Simulation summary

## Mg3ZnO4 (No. 221)
MACE-MPA-0 (machine-learned potential) results
shear modulus (Hill average): 99.89 GPa
Young's modulus (Hill average): 247.1 GPa
energy of mixing from ZnO and MgO in the Fm-3m structure: -6.929 meV/atom
Poisson's ratio (Hill average): 0.237
longitudinal speed of sound in a polycrystal: 8.218 km/s
transverse speed of sound in a polycrystal: 4.826 km/s

## ScNi2 (No. 227), point defect Ag_Ni, 1 out of 16
GGA-PBE results
substitution energy: 1.11 eV

## L12 ScPt3 (Pm-3m), neutral Pt-on-Sc antisite, 32-atom cell
GGA-PBE results
remark: doubtful
density of states within about 0.4 eV of the Fermi level: 0.790 states/eV per atom

## CoRu2Ni2Si10 (No. 44)
optB88-vdW results
remark: doubtful: it includes the strain energy of another functional's geometry
formation energy: -0.27 eV per atom

## HfNbC2 (No. 187)
SevenNet-l3i5 (machine-learned potential) results
formation energy: -0.64 eV per atom

## CoNiSi2, (010) slab, ~12 Å thick, indexed on the ordered crystal's axes
GGA-PBE results
work function: 4.17 eV

## AlGa3As4 (No. 221)
GGA-PBE results
remark: doubtful
density of states within about 0.4 eV of the Fermi level: 0.495 states/eV per atom

## silicon carbide (No. 139), neutral point defect V_Si, +2% biaxial (001) strain, 32-atom supercell, Si-rich conditions
GGA-PBE results
remark: doubtful: it includes the strain energy of another functional's geometry
formation energy: 2.01 eV